* HgAlSbTe (Pmm2, orthorhombic): HSE06 with spin-orbit coupling spin splitting at the conduction edge in HSE06 44 meV, linear coefficient of the conduction edge's spin splitting in HSE06 2.45 eV Å, share of Rashba's pattern in the conduction edge's spins in HSE06 53 %, share of the conduction edge's spins on one axis in HSE06 100 %, overall share of the conduction edge's spins on one axis in HSE06 100 %, valley splitting of the valence edge in HSE06 0.000 meV